r²SCAN predicts that the (Si_Hf + Sr_Hf) complex in monoclinic HfO2 in #14 (net charge -2 e) (remark: such values missed their lab check, which had only other elements) has a defect-induced change in the 4f binding energy of one hafnium atom 3.8 Å from the center of the defect (initial-state model, relative to the perfect crystal) of -0.85 eV and a defect-induced change in the 4f binding energy of one hafnium atom 4.5 Å from the center of the defect (initial-state model, relative to the perfect crystal) of -0.37 eV.